First-principles data

A Zn atom (bonded to 4 O; 2.72 Å from the defect) at interstitial H (charge -1; as a hydroxyl; nearest metals In at 2.6 Å, In at 2.6 Å, Zn at 2.7 Å, Zn at 2.8 Å and Zn at 3.0 Å) in amorphous indium gallium zinc oxide with an atomic ratio of In:Ga:Zn = 2:1:2 was studied in LAK on r²SCAN geometries (remark: such values missed their lab check; a learned potential made the glass; it may ionize in a larger cell; metals trap two of the electrons, and in HSE06 such forms are almost never as stable as charge +1; includes a lasting rearrangement of the glass), where its quadrupole coupling C_Q of ⁶⁷Zn equals -23.8 MHz.
the first transition state in the aqueous cleavage of the Si-O bond of Si(OH)2F-OSi(OH)3 (a cluster model of SiO2) by water (helped by H3PO4) (3 further explicit waters, etchant at 1 mol/L, associative path; at this point: Si-O forms) was studied in ωB97M-V/SMD//B3LYP-D4, where its Si-O Wiberg bond order (bond to the leaving group) equals 0.71, its intrinsic atomic orbital charge on the central Si equals 1.97 e, its intrinsic atomic orbital charge on the leaving O equals -1.02 e and its Si-O Wiberg bond order (forming bond) equals 0.20.
A surface O atom (bonded to Si, and to W of the adsorbate; 0.1 Å below the adsorbate-free surface's top heavy atom) beside the adsorbed product of the step O-WF5* + Si2H6 → O-WHF4* + SiH2(SiH3)F (earlier: WF6 binds at O-H and loses F as HF) on (101)-oriented α-cristobalite SiO2 with a single-silanol surface concentration of 4.9 × 10¹⁴ cm⁻² (0.61 nm⁻² coverage) was studied in r²SCAN ΔSCF on r²SCAN+rVV10 geometries (remark: its lab check passed, but had no case like this; the product may have lower forms), where its core-level O 1s binding energy (from the vacuum level of the adsorbate-free surface, calibrated to one measured line) equals 538.11 eV, its core-level O 1s binding-energy shift (relative to the substrate's own line) equals 0.14 eV, its initial-state part of the O 1s shift (relative to the substrate's own line) equals 0.86 eV and its final-state (screening) part of the O 1s shift (relative to the substrate's own line) equals -0.72 eV.
H_i in an m-HfO2(010) stack with Pt(111) electrodes on both sides (d = 1.7 Å from the electrode's outermost plane, interface 1, 9.4×10¹³ cm^-2) was studied in PBEsol (remark: one site in one model; not checked against measurements), where its formation energy at the electrode's Fermi level (against H2 molecules) equals -0.40 eV.
The reaction AlMe3 → AlMe2* + Me* (AlMe3 = trimethylaluminium) at a full inhibitor layer of (dimethylamino)trimethylsilane (bound by SiMe3(NMe2) + H* → SiC3H9* + C2H7N; 2.7 per nm²) on a-Al2O3 with a surface OH coverage of 7.2 per nm² (in-plane cell area 1.11 nm²) was studied in r²SCAN+rVV10 (remark: not checked against measurements; one patch of a glass that a learned potential made; the slab has a lower form), where its reaction energy (from the separated reactants to the adsorbed products) equals 0.17 eV.
the 3C polytype of SiC (F-43m) in which tellurium substitutes for 0.926% of the silicon atoms (4.5×10²⁰ dopants per cm³) (neutral dopants in a periodic supercell, undoped r2SCAN lattice parameters, without SOC) was studied in LAK on r²SCAN geometries (remark: the same calculation in HSE06 missed its lab check), where its computed change in the band gap on doping (between the host-like band edges) equals -0.094 eV.
Within LDA, vacancy-compensated Ba-doped ZrO2 (monoclinic, P21/c) with 3.12% Ba on cation sites and 1.56% vacancies on O sites (film constrained in plane to the (001) net of the polar phase, biaxially strained by +1%, own lowest-energy orientation, alloy modeled by one Zr31BaO63 SQS) (remark: not checked against measurements) is found to have an energy relative to the polar Pca21 film of -26.7 meV per formula unit.
A sodium dopant on an indium site in c-diindium trioxide (charge -1, spin 1/2, on the In site with 6 O at a mean 2.18 Å, about C1 symmetry, nucleus: O with 4 In at 2.13 to 2.25 Å, 2.69 Å from the atom with the most spin) was studied in HSE06 (remark: this charge is never the stable one), where its isotropic ¹⁷O hyperfine coupling a equals -5.37 MHz, its axial ¹⁷O hyperfine coupling b (A∥ = a + 2b) equals -10.9 MHz, its quadrupole coupling eQVzz/h of ¹⁷O equals -2.07 MHz, its field-gradient asymmetry η equals 0.63, its net spin on the atom (in its Voronoi cell) equals 0.059 electrons and its net s spin on the atom (in its PAW sphere) equals 0.001 electrons.